Relaxed structures from a DFT study of Al on Si's site next to C on O's site in SiO2 (P3221)

They can include metastable forms and reference structures, such as a clean host or a free molecule. Learned potentials proposed many of the starting structures, and made any amorphous part.

A periodic cell (AlCO95Si47, charge +1), relaxed in HSE06:
144
Lattice="-12.4556 4.3147 0 -2.4911 -12.9442 0 7.4733 4.3147 10.9336" pbc="T T T"
Si -8.521 -6.426 0.079
Si -3.659 -6.327 0.075
Si -11.059 -2.055 0.051
O -2.306 -10.366 0.61
O -4.853 -10.216 0.574
O -7.021 -6.187 0.611
O -2.153 -6.197 0.637
O -11.69 -6.065 0.63
O -4.683 -1.777 0.641
O -9.602 -1.827 0.678
O -7.243 2.434 0.689
O -12.219 2.545 0.705
O -2.226 -2.612 1.033
O -9.746 1.787 1.079
O -4.748 1.82 1.112
O -7.139 -2.513 1.173
O -12.111 -2.366 1.221
O -4.599 -6.77 1.302
O -9.379 -6.854 1.374
Si -3.723 -10.57 1.618
Si -3.599 -2.186 1.758
Si -11.137 2.106 1.819
Si -6.167 2.085 1.83
Si -10.891 -6.58 1.901
Si -6.082 -6.517 1.889
Si -1.118 -6.471 1.853
Si -8.573 -2.248 1.854
O -1.479 0.944 2.315
O -11.503 -7.921 2.561
O -1.476 -7.847 2.609
O -9.094 -3.583 2.583
O 0.806 -3.521 2.601
O -4.13 -3.434 2.622
O -6.585 0.752 2.627
O -6.58 -7.837 2.667
O -3.332 -0.907 2.706
O -3.464 -9.516 2.761
O -6.037 -5.257 2.897
O -1.14 -5.246 2.897
O -8.465 -1.065 2.942
O 1.51 -1.024 2.89
O -6.033 3.317 2.856
O -10.912 -5.435 3.037
Si -2.423 0.19 3.442
Si -2.527 -8.523 3.62
Si -9.998 4.351 3.646
Si -7.621 -8.57 3.666
Si -10.036 -4.268 3.701
Si -5.095 -4.195 3.662
Si -0.172 -4.213 3.678
Si -7.569 0.043 3.687
O -3.511 -7.413 4.213
O -3.403 1.225 4.206
O -8.592 -7.478 4.342
O -11.038 -3.183 4.346
O 1.486 1.145 4.303
O -6.031 -3.129 4.422
O -1.085 -3.117 4.439
O -8.557 1.125 4.351
O -1.486 -0.524 4.545
O -1.777 -9.339 4.783
O 0.712 -4.999 4.769
O -4.185 -4.939 4.765
O -9.142 3.628 4.818
O -4.312 3.593 4.827
O -9.109 -4.917 4.852
O -6.67 -0.628 4.853
Si -3.694 -6.336 5.39
Si -1.148 -1.836 5.418
Si -3.765 2.209 5.445
Si 1.226 -6.354 5.464
Si -8.713 -6.345 5.486
Si -8.717 2.233 5.51
Si 1.213 2.226 5.464
Si -6.23 -2.007 5.553
O -2.286 -6.116 6.123
O -7.288 -6.161 6.201
O -9.814 -1.752 6.174
O 0.247 -1.606 6.178
O -7.335 2.382 6.325
O -2.418 2.488 6.282
O 2.572 2.5 6.275
O -4.774 -6.937 6.417
O -4.857 -1.755 6.377
O -4.86 1.57 6.474
O 0.075 1.677 6.48
O -7.339 6.129 6.548
O 0.179 -6.848 6.59
O 2.631 -2.574 6.573
O -7.336 -2.486 6.614
O -2.269 -2.067 6.573
Si -6.144 -6.661 7.206
Si -1.262 -6.602 7.264
Si -8.774 -2.262 7.284
Si -3.666 -2.276 7.306
Si 1.238 -2.226 7.293
Si -6.189 1.908 7.346
Si -1.283 1.968 7.295
Si 3.716 2.029 7.307
O -3.843 -3.794 7.801
O 0.61 -3.577 7.905
O -4.098 4.924 7.935
O -1.755 -7.974 7.951
O 3.219 -7.951 7.97
O -1.815 0.592 8.009
O 3.304 0.64 8.015
O -6.659 0.601 8.236
O -5.887 -5.497 8.284
O -1.194 -5.431 8.373
O 3.769 -5.419 8.423
O -5.915 3.095 8.4
O -1.034 3.072 8.436
O 3.866 3.169 8.436
O 1.458 -1.163 8.485
O -3.689 -1.273 8.723
Si -4.887 -4.419 8.913
Si -0.252 -4.319 9.047
Si 2.342 -8.685 9.106
Si -5 4.237 9.073
Si -0.134 4.239 9.097
Si 4.639 -4.333 9.208
Si -2.582 -0.071 9.249
Si 2.38 -0.026 9.157
O -5.69 -3.145 9.428
O 1.423 1.08 9.827
O -5.923 5.343 9.792
O -1.096 5.307 9.816
O 1.431 -7.593 9.859
O -1.132 -3.245 9.865
O 3.765 -3.174 9.873
O -3.569 0.965 9.982
O -4.057 -5.087 10.12
O 0.724 -5.05 10.09
Al -5.023 -1.73 10.101
O -4.022 3.561 10.162
O 0.841 3.602 10.211
O 5.828 3.553 10.16
O -1.585 -0.752 10.296
O 3.326 -0.651 10.314
C -6.882 -1.081 10.526
Si 1.212 -6.362 10.858
Si 6.332 2.201 10.882
Si 1.344 2.255 10.931
Si -1.182 6.5 10.896

A periodic cell (AlCO95Si47, charge +1), relaxed in DD-r2SCAN (41.7% exact exchange):
144
Lattice="-12.2604 4.2471 0 -2.4521 -12.7414 0 7.3562 4.2471 10.7833" pbc="T T T"
Si -10.86 -2.004 0.043
Si -8.365 -6.307 0.074
Si -3.579 -6.219 0.059
O -4.725 -10.063 0.522
O -2.227 -10.199 0.649
O -6.864 -6.105 0.578
O -2.069 -6.102 0.577
O -11.459 -5.982 0.609
O -9.4 -1.801 0.638
O -4.549 -1.754 0.598
O -7.054 2.397 0.633
O -11.951 2.504 0.643
O -2.119 -2.575 1.046
O -9.516 1.745 1.105
O -4.607 1.766 1.143
O -6.972 -2.479 1.183
O -11.874 -2.349 1.221
O -4.475 -6.674 1.299
O -9.186 -6.763 1.369
Si -3.643 -10.431 1.596
Si -3.509 -2.189 1.731
Si -1.083 -6.403 1.81
Si -8.416 -2.249 1.825
Si -10.928 2.039 1.785
Si -6.042 2.012 1.806
Si -10.697 -6.521 1.877
Si -5.96 -6.455 1.861
O -1.463 0.879 2.25
O -11.315 -7.865 2.489
O -1.484 -7.78 2.511
O -8.962 -3.59 2.496
O -4.062 -3.454 2.528
O 0.785 -3.528 2.501
O -6.508 0.677 2.545
O -6.473 -7.78 2.59
O -3.282 -0.955 2.724
O -3.449 -9.421 2.78
O -5.949 -5.235 2.897
O -1.134 -5.221 2.881
O -8.351 -1.113 2.947
O 1.475 -1.066 2.893
O -5.949 3.204 2.865
O -10.745 -5.415 3.033
Si -2.391 0.177 3.399
Si -7.506 -8.453 3.619
Si -2.507 -8.398 3.568
Si -9.888 -4.221 3.643
Si -0.176 -4.163 3.609
Si -5.019 -4.143 3.605
Si -7.474 0.025 3.638
Si -9.846 4.265 3.596
O -3.461 -7.264 4.132
O -3.367 1.227 4.116
O -10.878 -3.118 4.243
O 1.464 1.158 4.195
O -8.457 -7.336 4.251
O -5.934 -3.039 4.307
O -1.069 -3.038 4.318
O -8.444 1.131 4.256
O -1.463 -0.475 4.53
O -1.736 -9.153 4.742
O 0.706 -4.893 4.723
O -4.12 -4.826 4.74
O -8.965 -4.813 4.811
O -6.583 -0.586 4.827
O -9.006 3.595 4.793
O -4.244 3.562 4.803
Si -3.589 -6.212 5.323
Si -1.094 -1.804 5.337
Si -8.528 -6.231 5.409
Si 1.246 -6.244 5.375
Si -8.551 2.203 5.439
Si -3.67 2.184 5.374
Si 1.249 2.214 5.375
Si -6.101 -1.963 5.471
O -2.156 -6.016 5.986
O -9.578 -1.739 6.023
O 0.317 -1.613 6.048
O -7.079 -6.067 6.051
O -2.294 2.443 6.143
O 2.636 2.463 6.119
O -4.712 -1.727 6.245
O -7.146 2.325 6.189
O -4.599 -6.815 6.399
O -4.705 1.533 6.435
O 0.173 1.658 6.432
O 0.261 -6.738 6.539
O 2.664 -2.551 6.54
O -2.16 -2.084 6.515
O -7.126 6.027 6.514
O -7.151 -2.475 6.555
Si -6.004 -6.577 7.109
Si -1.196 -6.521 7.158
Si -8.604 -2.265 7.168
Si -3.568 -2.263 7.203
Si 1.25 -2.226 7.197
Si -1.208 1.923 7.187
Si 3.705 1.968 7.2
Si -6.058 1.846 7.25
O -3.795 -3.761 7.694
O -1.712 -7.892 7.799
O 3.154 -7.877 7.812
O 0.607 -3.569 7.778
O -4.032 4.803 7.781
O -1.751 0.551 7.864
O 3.243 0.582 7.854
O -6.554 0.543 8.104
O -5.817 -5.445 8.218
O -1.183 -5.387 8.29
O 3.696 -5.385 8.32
O -5.832 3.012 8.32
O -1.019 3.001 8.349
O 1.41 -1.176 8.393
O 3.798 3.066 8.359
O -3.603 -1.264 8.602
Si -4.837 -4.345 8.809
Si -0.267 -4.253 8.93
Si -4.93 4.175 8.94
Si 2.287 -8.55 8.977
Si 2.33 -0.028 9.018
Si -0.129 4.179 8.966
Si 4.55 -4.288 9.078
Si -2.519 -0.06 9.11
O -5.626 -3.058 9.272
O -5.838 5.312 9.598
O -1.076 5.277 9.63
O 1.378 -7.431 9.665
O -1.14 -3.143 9.681
O 3.697 -3.112 9.705
O 1.398 1.101 9.652
O -3.508 0.989 9.793
O -4.013 -4.958 10.034
O 0.673 -4.927 10.023
Al -4.92 -1.68 9.953
O 5.725 3.55 10.062
O -3.97 3.553 10.059
O 0.826 3.588 10.106
O -1.548 -0.692 10.192
O 3.268 -0.616 10.183
C -6.759 -1.048 10.412
Si 1.207 -6.248 10.712
Si 6.268 2.196 10.721
Si -1.128 6.423 10.746
Si 1.353 2.24 10.778
